Computed values

Rb2KAu3Bi2 [R-3m], at 2 GPa
functional: vdW-DF-cx
mean atomic volume: 29.9 Å³ per atom

Cs2RbPF6 [Fm-3m]
functional: HSE
bulk elastic modulus: 32 GPa

ordered Cd0.25Zn0.75Se0.25S0.75 [Amm2]
functional: HSE
ρ: 4.548 g/cm^3
avg. NN distance rNN: 2.403 angstrom
unit-cell parameter a: 3.946 angstrom
b: 7.964 angstrom
cell length c: 11.24 angstrom
average distance d_avg from S to the 4 nearest atoms: 2.411 angstrom

B1 strontium monoxide, +2.25% strain along the [001] axis, no transverse cell relaxation
functional: SCAN
calculated lowest direct bandgap: 3.855 eV
measured: unstrained SrO (NaCl type, Fm-3m): smallest direct gap 5.79 eV (single crystal, 2 K, direct gap at X point)

CsLiSnBr4Cl2 [C2]
functional: MACE-MPA-0+D3(BJ) (machine-learned potential)
GH: 4.65 GPa
Hill-averaged Young's modulus: 12.17 GPa
max. Γ phonon freq. (computed cell): 287.7 cm-1
mixing enthalpy with respect to P312 CsLiSnCl6 and P312 CsLiSnBr6: -0.010 meV per atom
Hill-averaged Poisson ratio: 0.310
longitudinal wave velocity of the polycrystalline aggregate: 2.227 km s⁻¹

rutile niobium(IV) oxide, using the MoO2 cell parameters
functional: MACE-MPA-0 (machine-learned potential)
lowest optical-branch frequency at the BZ center (negative for an imaginary mode): -65.99 cm-1

Ir2CdGa [P4/mmm]
functional: MACE-MPA-0 (machine-learned potential)
remark: doubtful: it relaxed to a cell whose proportions differ from the given one's by over 8%
C44: 81.71 GPa
Hill-averaged Poisson ratio: 0.331
longitudinal wave velocity of the polycrystalline aggregate: 4.091 km s⁻¹
speed of sound (shear waves, polycrystal): 2.055 km s⁻¹
Debye temperature (elastic): 274.3 K

chalcopyrite ZnGeSb2, (001) biaxial strain, ε = -1.5%
functional: HSE
calculated Eg: 0.55 eV

Tl2HSBr [P4mm]
functional: GGA-PBEsol
conduction-band effective mass: 0.25 m_e

ordered Sn0.4Ge0.6Se0.4S0.6 [Cm]
functional: PET-OMat-S (machine-learned potential)
enthalpy of formation: -0.28 eV/atom

Nb2ZnC [P63/mmc]
functional: GGA-PBEsol
enthalpy of formation: -0.43 eV/atom

AgPdSn [Amm2], on the lattice of AgInSn
functional: HSE
calculated Eg: 0.00 eV

ordered Mg0.5Cd0.5Cl [C2/m]
functional: PET-OMat-S (machine-learned potential)
mean atomic volume: 31.7 Å³ per atom

PbSiGe6 [I-4], (001) in-plane biaxial strain of +3%, no out-of-plane cell relaxation
functional: GGA-PBEsol
mean density of states in a window of roughly ±0.2 eV centred on EF: 0.058 states/eV per atom
energy relative to the unstrained structure: 18.02 meV per atom
mean in-plane stress σ∥ (positive = tensile): 3.663 GPa

Cu3TaS3Te [R3m], under +2.25% shear between [0001] and [1-100]
functional: evGW0@PBEsol
remark: doubtful: the step to a band edge, which was taken from another method's bands, may not hold here
calculated lowest direct bandgap: 3.103 eV

Ti2MoIr [Fm-3m]
functional: vdW-DF2
calculated Eg: 0.00 eV

lithium gallium ditelluride (LiGaTe2) [P3m1]
functional: r²SCAN+rVV10
lowest optical-branch frequency at the BZ center (negative for an imaginary mode): -69.26 cm-1

CaNiSiGe2 [I4mm], using the CaPtSiGe2 cell parameters
functional: MS0
mean density of states in a window of roughly ±0.2 eV centred on EF: 0.374 states/eV per atom

Al2Se2Te [I41md], -4.5% uniaxial strain along [100], other dimensions held
functional: HSE
calculated Eg: 3.12 eV

iron thiochromite (FeCr2S4) [C2/m], pressurized to 6 GPa
functional: r²SCAN
lowest optical-branch frequency at the BZ center (negative for an imaginary mode): 141.7 cm-1

ordered Ga0.6Al0.4P0.4Sb0.6 [R3m]
functional: r²SCAN+rVV10
calculated lowest direct bandgap: 0.520 eV

MnCo4Cd2In [Pmmm]
functional: SevenNet-l3i5 (machine-learned potential)
remark: doubtful: it relaxed to a cell whose proportions differ from the given one's by over 8%
enthalpy of formation: 0.26 eV/atom

Mg3BeN2O [P4/mmm]
functional: HSE
calculated Eg: 2.37 eV

K2CdGeO4 [I-4]
functional: GGA-PBEsol
calculated Eg: 2.41 eV

Bi3Sb2Te [P-3m1]
functional: TM
mean density of states in a window of roughly ±0.2 eV centred on EF: 0.530 states/eV per atom

scheelite-type AgTcO4 [I41/a]
functional: GGA-PBEsol
C33: 72.81 GPa
C44: 9.54 GPa
Hill-averaged Poisson ratio: 0.399
longitudinal wave velocity of the polycrystalline aggregate: 3.407 km s⁻¹
speed of sound (shear waves, polycrystal): 1.399 km s⁻¹
Debye temperature (elastic): 200.2 K

Cu2HgSiS4 [Pc], under +3% shear between [001] and [010]
functional: CAM-B3LYP
calculated Eg: 4.76 eV

Hg2SiGeSe2 [Pc]
functional: r²SCAN
remark: doubtful: it relaxed to a cell whose proportions differ from the given one's by over 8%
mean atomic volume: 26.7 Å³ per atom

Mg3Pd4Al2 [P-3m1]
functional: HSE
mean density of states in a window of roughly ±0.2 eV centred on EF: 0.303 states/eV per atom

Ti2ZnAl [P4/mmm]
functional: r²SCAN+SOC
mean atomic volume: 15.6 Å³ per atom

RhPtNi2Ge2 [P4mm]
functional: r²SCAN
intrinsic resistivity at 300 K: 23.6 μΩ-cm

BaSr2S3 [P-3m1]
functional: GGA-PBEsol
calculated lowest direct bandgap: 2.464 eV